DFT results

Crystal & Space group & System & Method & Remark & Result \\
\hline
α-Al2O3 & R-3c & Y on Al's site next to Y on Al's site & HSE & - & net spin moment (charge +2) 2 μB; net spin moment (charge +1) 1 μB; net spin moment (charge 0) 0 μB; net spin moment (charge -1) 1 μB \\
(100)-oriented Ba$_{3}$B$_{6}$O$_{11}$F$_{2}$ surface & P2$_{1}$ & O termination above 2 Ba & r²SCAN & - & surface energy 0.90 J/m² \\
wurtzite ZnO & P63mc & S on O's site next to interstitial Zn & r²SCAN & - & binding energy (positive if they attract) (S_O(0) + Zn_i(+2) → S_O–Zn_i(+2)) 0.19 eV \\
NbLuO$_{4}$ & P2/c & H interstitial defect, under the most favorable growth conditions for the defect & r²SCAN with HSE06 band edges & - & formation energy with Fermi level at valence band top (charge +1) -1.79 eV; formation energy with Fermi level at valence band top (charge 0) 2.25 eV; formation energy with Fermi level at valence band top (charge -1) 6.01 eV \\
(13-3)-oriented SnLi$_{2}$S$_{3}$ surface & C2/c & SnLi2S3 termination above SnLi2S3 & r²SCAN & - & outer atoms move out from slab middle (Sn) -0.19 Å \\
AgP$_{15}$ & P-1 & As incorporated on the P sublattice, 2i site at (0.37, 0.55, 0.63), under the growth conditions most favorable for the defect & r²SCAN+rVV10 with HSE06 band edges & - & formation energy with Fermi level at valence band top (charge +1) 0.20 eV; formation energy with Fermi level at valence band top (charge 0) 0.03 eV \\
(010)-oriented Co$_{2}$Ho$_{3}$Ge$_{3}$ surface & Cmcm & 2 Ho termination above 2 Ge & r²SCAN & 4f moments left out & moment within spheres of topmost atoms (Co) 1.36 μB \\
Na3BP2 & P21/c & Si on B's site & DD-RSH-CAM & - & transition level above valence band (+1/0) 1.35 eV; transition level below conduction band (+1/0) 1.92 eV; transition level above valence band (0/-1) 1.90 eV; transition level below conduction band (0/-1) 1.37 eV; transition level above valence band (-1/-2) 3.15 eV; transition level below conduction band (-1/-2) 0.12 eV \\
YSi$_{3}$N$_{5}$ & P2$_{1}$2$_{1}$2$_{1}$ & S incorporated on the N sublattice, under growth conditions most conducive to the defect, on the 4a site at (0.18, 0.7, 0.7) & r²SCAN with HSE06 band edges & - & formation energy with Fermi level at valence band top (charge +1) -0.36 eV; formation energy with Fermi level at valence band top (charge 0) 3.85 eV; formation energy with Fermi level at valence band top (charge -1) 7.63 eV \\
(111)-oriented cubic double perovskite ReMgBa$_{2}$O$_{6}$ surface & - & Mg termination above BaO$_{3}$ & r²SCAN & - & work function 2.32 eV \\
PbNa$_{2}$I$_{4}$ & Cmmm & native I interstitial & r²SCAN+rVV10 with HSE06 band edges & - & transition level above valence band (+1/0) 1.28 eV; transition level below conduction band (+1/0) 2.29 eV; transition level above valence band (0/-1) 2.19 eV; transition level below conduction band (0/-1) 1.38 eV \\
15R-ZnS & R3m & Ho incorporated on the Zn sublattice, Wyckoff site 3a, x = 0, y = 0, z = 0.4 & r²SCAN with HSE06 band edges & 4f levels left out & transition level above valence band (+1/0) 3.38 eV; transition level below conduction band (+1/0) 0.04 eV; transition level above valence band (0/-1) 3.40 eV; transition level below conduction band (0/-1) 0.03 eV \\